{"formula": "elemental ruthenium", "sg": "P6₃/mmc", "case": "Ti_Ru–S_Ru defect pair, 96-site supercell, 3.26 Å apart, on lattice sites 3.79 Å apart, sharing 4 host neighbours", "xc": "r²SCAN", "remark": "this method missed its lab check on indium's pairs in Cu and Ag; may not be converged with the k-mesh", "binding energy (positive if they attract) [eV]": 0.031}
{"formula": "WCl₅-adsorbed hydroxylated bixbyite Y₂O₃ (111) surface, 3.1 bridging OH groups/nm²", "case": "coverage 0.52 per nm², intact", "xc": "rev-vdW-DF2//r²SCAN+rVV10", "remark": "not checked against measurements; at best metastable, as a reacted form is lower in r2SCAN+rVV10; a bond of the surface opens", "adsorption energy (negative if bound) [eV]": -3.63}
{"formula": "amorphous oxide with a metal composition of In:Ga:Zn = 2:1:3", "case": "O atom (bonded to 2 Ga and 1 Zn; 3.54 Å from the defect) at an O vacancy holding one H (charge +1; as H on metal; the missing O was bonded to 2 In and 2 Zn; nearest metals Zn at 2.0 Å, In at 2.1 Å, In at 2.4 Å, Zn at 2.5 Å and Zn at 3.5 Å)", "xc": "LAK on r²SCAN geometries", "remark": "such values missed their lab check; a learned potential made the glass", "quadrupole coupling C_Q of ¹⁷O [MHz]": -4.04}
{"formula": "the aqueous cleavage of the Ge-Si bond of GeH-Si at a corner of a ten-atom cage cut from silicon and capped with H, as on a (111) face, with Si elsewhere (a cluster model of SiGe) by OH⁻", "case": "3 further explicit waters, etchant at 1 mol/L, direct path with no adduct", "xc": "r²SCAN-D4/SMD//B3LYP-D4", "remark": "this method missed its lab check", "Gibbs energy of the first transition state relative to the separated reactants (Ge-O forms and Ge-Si breaks, 25 °C) [kJ/mol]": 119.1}
{"formula": "MgO", "sg": "Fm-3m", "case": "Mn on Mg's site, net spin 3 μB at charge +2 and 4 μB at charge +1", "xc": "HSE06 + one-dimensional multiphonon theory", "remark": "the carrier changes its orbital on the way; other routes probably dominate; such values missed their lab check badly, and real capture can be far faster", "direct multiphonon capture cross-section at 300 K (hole capture at charge +1) [cm²]": 1.5e-22, "direct multiphonon capture cross-section at 150 K (hole capture at charge +1) [cm²]": 2e-23, "direct multiphonon capture cross-section at 450 K (hole capture at charge +1) [cm²]": 3.4e-22, "direct multiphonon capture coefficient at 300 K (hole capture at charge +1) [cm³/s]": 1.1e-15, "activation energy of the capture cross-section near 300 K (hole capture at charge +1) [eV]": 0.06}
{"formula": "Zn5/Cu(100)", "case": "lowest form found, unreacted with the surface", "xc": "PBEsol", "remark": "the same calculation in r2SCAN+rVV10 missed its lab check; a larger cell may hold a lower, longer shape", "binding energy per atom against isolated adatoms (positive if bound) [eV]": 0.12, "energy to detach one atom as an isolated adatom [eV]": 0.19, "energy per atom relative to the bulk metal [eV]": -0.17, "binding energy per atom against free atoms (positive if bound) [eV]": 1.75, "energy to split into adsorbed clusters of 3 and 2 atoms [eV]": 0.15}
{"formula": "perovskite-type SrZrO₃ in which germanium replaces 1 of the zirconium atoms in 8 formula units", "case": "stress-free, space group P-1, pseudocubic axes a ≤ b ≤ c", "xc": "LDA", "remark": "not checked against measurements", "lattice constant a [Å]": 4.018, "lattice constant b [Å]": 4.021, "lattice constant c [Å]": 4.025, "volume per formula unit [Å³]": 65.03, "mean bond angle at the anions that join octahedra [degrees]": 157.0, "largest deviation of a cell angle from 90° [degrees]": 0.2}
{"formula": "dissociation of adsorbed Al(CH₃CH(CH₂)CH₃)Cl into adsorbed Al(CH₃CH(CH₂)CH₃) and adsorbed Cl on the Al-terminated NiAl(100) surface", "xc": "rev-vdW-DF2", "Al-Cl distance in the transition state (breaking bond) [Å]": 2.96, "magnitude of the transition state's imaginary frequency (rigid slab) [cm-1]": 83, "zero-point correction to the forward barrier [eV]": -0.01}